Within r2SCAN, NbMoN2 in P-3m1 is found to have a mean atomic volume of 11 A^3/atom.

Within PBE, IrCo2Ga3 in P4/mmm is found to have a mean density of states in a window of roughly ±0.2 eV centred on EF of 0.389 states/eV per atom, a spin polarization P close to the Fermi level of 30.39 % and a largest local spin magnetic moment μ_spin of 0.347 μB.

A freestanding sheet of Sb2O2ClBr was studied in PBEsol, where its E_vac − E_CBM equals 4.9 eV.

TaSi2CGe2 in P3m1 was studied in PBEsol, where its mean atomic volume equals 15 A^3/atom.